First-principles data

Formula, Symmetry, System, Functional, Result
rhombohedral Ba4N2FBr, "R-3m, no. 166", -, PET-MAD-S 1.6 (machine-learned potential), lowest ω_opt(Γ) (< 0 if imaginary) 30.41 cm^-1
monoclinic Cd3Zn3S2Te4, "Cm, no. 8", +1% (001) biaxial strain, r²SCAN, volume 29 Å3/atom
monoclinic Lu3HfPd4, "Cm, no. 8", "under uniaxial strain of +1.6% in the [001] direction, other dimensions fixed", GGA-PBEsol, lowest ω_opt(Γ) (< 0 if imaginary) 26.15 cm^-1
trigonal Hf2S2SeTe, "P3m1, no. 156", in the Ti2S2SeTe lattice, vdW-DF3-opt1, density of electronic states g(E) within roughly 0.2 eV on either side of the Fermi level 0.275 states/eV per atom